amorphous InGaZnO4 of low density (4.75 g/cm³), Zn atom (neighbours O at 1.91, 1.94 and 2.21 Å; H at 1.55 Å; nearest metal Zn at 2.77 Å; 1.55 Å from the defect) at an O vacancy holding one H (charge -1; as H on metal; the missing O was bonded to 2 In and 1 Zn; nearest metals In at 2.1 Å, In at 2.1 Å, Zn at 2.2 Å, Zn at 2.7 Å and Zn at 3.6 Å) | HSE06 ΔSCF on r2SCAN geometries (remark: not checked against measurements; a learned potential made the glass; metals trap two of the electrons, and in HSE06 such forms are almost never as stable as charge +1; without the cell's charged background, about 0.2 eV higher per unit of positive charge) | zinc 2p core-level binding energy minus its mean value in the film without defects -0.42 eV
amorphous SiO2 surface bearing 4.1 OH groups per nm², reaction O-[C8H11O2Si]* + HfCl4 → O-HfCl3* + [C8H11O2Si]Cl at a full inhibitor layer of trimethoxy(phenyl)silane (bound by SiPh(OMe)3 + H* → SiC8H11O2* + CH4O; 2.1 per nm²), 1.45 nm² supercell, gas pressure 10 Pa | transition-state theory on r2SCAN+rVV10 (remark: not checked against measurements; one patch of a glass that a learned potential made; the slab has a lower form; with estimated vibrations) | log₁₀ of the Arrhenius prefactor for the surface reaction starting from the adsorbed state, in s⁻¹, at 250 °C 13.1 | lg(k/s⁻¹) for the reaction starting from the adsorbed state, 250 °C -11.7
bare Ru(0001) slab, C atom (in C2H6Ga; bonded to 3 H and Ga; one of 2 alike) of the adsorbed product of the step GaMe3 → GaMe2* + Me*, adsorbate coverage of 0.99 per nm² | r2SCAN ΔSCF on r2SCAN+rVV10 geometries (remark: not checked against measurements; the product may have lower forms) | C 1s core-level shift (CLS) referenced to C with 3 H and one Ga as bonded neighbors in the free TMGa molecule, corrected by adding the work function of the adsorbate-free surface -1.49 eV | initial-state part of the C 1s shift (relative to C bonded to 3 H and Ga in gaseous GaMe3, after adding the adsorbate-free surface's work function) 0.99 eV | final-state (screening) part of the C 1s shift (relative to C bonded to 3 H and Ga in gaseous GaMe3, after adding the adsorbate-free surface's work function) -2.48 eV